DFT-r2SCAN predicts that ScSi2NbO8 (space group I-4) has a lattice constant a of 4.662 Å and a c lattice constant of 10.39 Å.